According to r2SCAN+rVV10//rev-vdW-DF2, the reaction Ru(C6H6)(chd)* → Ru(C6H6)* + chd* on Ru(0001) precovered with 7.5 CO per nm² (1.59 nm² cell, chd: 1,3-cyclohexadiene) (remark: the same calculation in rev-vdW-DF2 missed its lab check on clean surfaces' barriers; the barrier may be too high, as the path starts above the reactants' lowest state; the path may rise further; any barrier to entering the layer is left out; only an estimate, as no saddle converged) has an energy of the transition state relative to the gas-phase reactant of -0.07 eV.
At the RPBE//rev-vdW-DF2 level, the reaction Cu(P(CH3)3)(Cp)* → Cu(P(CH3)3)* + (Cp)* on Al/Cu-terminated θ-CuAl2(101) (remark: the saddle has no imaginary mode on a rigid slab) shows an energy of the transition state relative to the gas-phase reactant of -0.22 eV.
According to optB88-vdW//rev-vdW-DF2, the surface reaction HCOOH_ads → CHOH_ads + O_ads on Mo(110) with 2.7 × 10¹⁴ cm⁻² of preadsorbed CH2CHCH2 (surface cell area 1.12 nm²) (remark: the same calculation in rev-vdW-DF2 missed its lab check on clean surfaces' barriers; any barrier to entering the layer is left out) has an energy of the transition state relative to the gas-phase reactant of -1.17 eV.
According to r2SCAN+rVV10//rev-vdW-DF2, CH3OH* decomposition to CH3O* and H* on the (211) face of rhodium carrying 1.7 acetylacetonate groups per square nanometer (1.78 nm² cell, acac: acetylacetonate) (remark: the same calculation in rev-vdW-DF2 missed its lab check on clean surfaces' barriers; the barrier may be too high, as the path starts above the reactants' lowest state; any barrier to entering the layer is left out; the slab's lower magnetic state isn't used) has an energy of the transition state relative to the gas-phase reactant of -0.38 eV.
At the rev-vdW-DF2 level, the surface reaction Ir(CH2CHCH2)(CO)3(ads) → Ir(CO)3(ads) + CH2CHCH2(ads) on Ir(111) at an initial CH2CHCH2 coverage of 3.1 nm⁻² (surface cell area 1.61 nm²) (remark: this method missed its lab check on clean surfaces' barriers; the barrier may be far too high, as the path may not begin at the reactant's lowest pose) shows an energy of the transition state relative to the gas-phase reactant of -2.29 eV.
According to rev-vdW-DF2, the cleavage of adsorbed RuCl4 to adsorbed RuCl3 plus adsorbed Cl on Ru/Si-terminated CsCl-type RuSi(110) precovered to 16.5 Ru per nm² (surface cell area 0.97 nm²) (remark: this method missed its lab check on clean surfaces' barriers; the program warned about an electronic state) has an energy of the transition state relative to the gas-phase reactant of -7.04 eV and an energy of the transition state less that on the clean surface, both relative to the gas of -3.06 eV.
According to RPBE//rev-vdW-DF2, the reaction Ni(CH2CHCH2)(Cp)* → Ni(CH2CCH2)(Cp)* + H* on Ni-terminated δ-Ni2Si(100) (axes b < a < c) precovered with 2.9 N(CH3)2 per nm² (1.05 nm² cell) (remark: the layer rearranges into a higher form than its reference, and a lower one may exist) has an energy of the transition state relative to the gas-phase reactant of 2.77 eV.
According to r2SCAN+rVV10//rev-vdW-DF2, AlI3(ads) → AlI2(ads) + I(ads) over Cp-precovered (3.7 per nm²) Al/Ni-terminated NiAl(110) (surface cell area 1.64 nm²) (remark: the same calculation in rev-vdW-DF2 missed its lab check on clean surfaces' barriers; the barrier may be too high, as the path starts above the reactants' lowest state; the saddle has no imaginary mode on a rigid slab; any barrier to entering the layer is left out) has an energy of the transition state relative to the gas-phase reactant of 0.10 eV.